First-principles data

- chalcopyrite silver gallium sulfide in #122: r²SCAN percent change of axes for 1 percent of volume (a) 0.28, percent change of axes for 1 percent of volume (c) 0.44